{"formula": "AlN", "case": "complex of Hf substituting for Al and S substituting for N (HfAl–SN), charge 0, spin 1, about C3v symmetry, nucleus: Al with 4 N at 1.86 to 1.96 Å, 2.78 Å from the atom with the most spin, mean of 3 alike", "xc": "HSE", "e²qQ/h of ²⁷Al [MHz]": -4.37, "asymmetry parameter η": 0.75, "Voronoi atomic spin population ρ [electrons]": 0.044, "Ns↑ − Ns↓ in the atom's PAW sphere [electrons]": 0.001, "integrated p spin density inside the atomic PAW sphere [electrons]": 0.002, "d-projected spin magnetization within the atom's PAW sphere [electrons]": 0.011}